Computed values

Task: estimate the RPBE//r2SCAN+rVV10 result for 1,2,4-triazole adsorbed on bare Mo(110) (1.12 nm² cell) (remark: not checked against measurements).
Answer: molecular ΔE$_{ads}$ (negative for binding) -0.77 eV

Q: What does rev-vdW-DF2//r2SCAN+rVV10 give for MoCl5 adsorbed on a full inhibitor layer of 1,2,4-triazole (bound by triazole → C2H2N3* + ½ H2; 5.6 per nm²) on bare TiN(100) (1.78 nm² cell) (remark: not checked against measurements; its electronic state is in doubt)?
A: The molecular ΔE$_{ads}$ (negative for binding) is -1.23 eV.

Q: What does rev-vdW-DF2//r2SCAN+rVV10 give for bis(ethylcyclopentadienyl)ruthenium adsorbed on a full inhibitor layer of acetic acid (bound by AcOH + OH* → C2H3O2* + H2O; 4.5 per nm²), less one molecule per cell, on monoclinic ZrO$_2$($\bar{1}$11), hydroxylated (4.5 bridging OH per nm²) (simulation cell cross-section 1.33 nm²) (remark: not checked against measurements)?
A: The molecular ΔE$_{ads}$ (negative for binding) is -0.91 eV.

Q: What does optB88-vdW//r2SCAN+rVV10 give for dicarbonyl(methylcyclopentadienyl)(nitrosyl)molybdenum adsorbed on a full inhibitor layer of acetic acid (bound by AcOH + NH2* → C2H3O2* + NH3; 4.3 per nm²) on amorphous Si$_3$N$_4$ film surface with NH$_2$ and NH site densities of 4.3 and 4.3 nm⁻², respectively (simulation cell cross-section 1.16 nm²) (remark: not checked against measurements; one patch of a glass that a learned potential made; the slab has a lower form)?
A: The molecular ΔE$_{ads}$ (negative for binding) is -1.07 eV.

Task: estimate the r2SCAN+rVV10 result for bis(cyclopentadienyl)dimethylhafnium adsorbed on a full inhibitor layer of pyridine (bound by pyridine → C5H4N* + ½ H2; 4.7 per nm²), less one molecule per cell, on bare W(110) surface (simulation cell cross-section 1.48 nm²) (remark: not checked against measurements).
Answer: molecular ΔE$_{ads}$ (negative for binding) -1.25 eV

Task: estimate the HSE06-D3(BJ)//r2SCAN+rVV10 result for HfCl4 adsorbed on a full inhibitor layer of hexanethiol (bound by HexSH + OH* → C6H13S* + H2O; 4.2 per nm²), less one molecule per cell, on amorphous HfO$_2$ surface with an OH density of 6.7 nm⁻² (simulation cell cross-section 1.19 nm²) (remark: not checked against measurements; includes a rearrangement of the surface; one patch of a glass that a learned potential made).
Answer: molecular ΔE$_{ads}$ (negative for binding) -2.19 eV

Q: What does rev-vdW-DF2//r2SCAN+rVV10 give for HfCl4 adsorbed on a full inhibitor layer of aniline (bound by aniline + OH* → C6H6N* + H2O; 4.2 per nm²) on native copper oxide modeled as Cu$_2$O(100) with 5.6 bridging OH nm⁻² (simulation cell cross-section 1.43 nm²) (remark: not checked against measurements; the adsorbed precursor has a lower state, perhaps behind a barrier)?
A: The molecular ΔE$_{ads}$ (negative for binding) is -0.35 eV.

Q: What does rev-vdW-DF2//r2SCAN+rVV10 give for tricarbonyl(trimethylenemethane)ruthenium adsorbed on a full inhibitor layer of pyridine (bound by pyridine → C5H4N* + ½ H2; 4.7 per nm²), less one molecule per cell, on bare Cu(111) (1.48 nm² cell) (remark: not checked against measurements)?
A: The molecular ΔE$_{ads}$ (negative for binding) is -0.49 eV.